## NbCo2SbS2 (Pmn21, No. 31), neutral missing Sb atom, 24-atom host supercell, chemical potentials taken from the elemental phases
PBE results
remark: doubtful: it includes the strain energy of another functional's geometry
formation enthalpy: 1.76 eV

## Ga2PAs (C2), neutral Ga vacancy (next to 2 As and 2 P), 36-atom cell, from the pure elements
r2SCAN results
remark: doubtful: it includes the strain energy of another functional's geometry
formation enthalpy: 4.26 eV

## CsOs2O6 (Fd-3m), neutral Os vacancy, 36-atom cell, from the pure elements
rev-vdW-DF2 results
remark: doubtful: it includes the strain energy of another functional's geometry
formation enthalpy: 3.67 eV

## K2NaCl3 (P-3m1, No. 164), neutral missing Cl atom (next to 3 K and 3 Na), 24-atom host supercell, chemical potentials taken from the elemental phases
PET-OMat-S (machine-learned potential) results
formation enthalpy: 4.55 eV

## In5AlAs6 (P1, No. 1), neutral antisite Al on the As sublattice (site 1 of 6), 24-atom host supercell, chemical potentials taken from the elemental phases
PBE results
remark: doubtful
formation enthalpy: 1.95 eV

## SiGe (Pmma, No. 51), neutral F interstitial, +3% biaxial strain in the (010) plane (cubic {110}), 32-atom supercell, Si-rich conditions
PBE results
remark: doubtful: it includes the strain energy of another functional's geometry
formation enthalpy: -1.79 eV

## Ge2SiC (P3m1, No. 156), neutral missing Ge atom (next to 3 Ge and 1 Si), 32-atom host supercell, chemical potentials taken from the elemental phases
PBE results
remark: doubtful: it includes the strain energy of another functional's geometry
formation enthalpy: -2.22 eV

## Ge3Sn (P3m1), neutral Sn vacancy (site 2 of 2), 32-atom cell, Ge-rich
AM05 results
remark: doubtful: it includes the strain energy of another functional's geometry
formation enthalpy: 1.10 eV

## In3AsSb2 (P3m1, No. 156), neutral missing As atom, 24-atom host supercell, chemical potentials taken from the elemental phases
PBEsol results
formation enthalpy: 1.97 eV

## MnP-type PdSi, neutral missing Pd atom, 32-atom host supercell, Si-rich regime
PBEsol results
formation enthalpy: 0.94 eV

## NiFe (R-3m, No. 166), neutral missing Ni atom, 32-atom host supercell, Ni-rich regime
PET-OMat-S (machine-learned potential) results
formation enthalpy: 1.91 eV

## Re2AlB2 (Cmmm, No. 65), neutral missing B atom, 25-atom host supercell, chemical potentials taken from the elemental phases
PET-OMAD-S (machine-learned potential) results
formation enthalpy: -0.68 eV